First-principles data

DFT-r2SCAN run on FeSeO3F (P21/c), neutral Se vacancy, 48-atom cell (remark: not the ground state) finished: maximum host-atom displacement = 1.817 Å
DFT-PBEsol run on LaCu4Al8 (Immm) finished: mean density of states in a window of roughly ±0.4 eV centred on E_F = 0.298 states/eV per atom